Calculated properties

IrPd2NiGe4 (Pm) by optB86b-vdW (remark: doubtful: it includes the strain energy of another functional's geometry) → formation energy per atom -0.37 eV/atom